First-principles data

HSE06 on r2SCAN geometries run on low-density amorphous structure of InGaZnO₄ at 5.24 grams per cubic centimetre, In atom (bonded to 5 O at 2.00 to 2.64 Å), defect-free, quenched sample 3 (remark: such values missed their lab check, which had only other elements; a learned potential made the glass) finished: ¹¹⁵In quadrupolar coupling constant C_Q = 376 MHz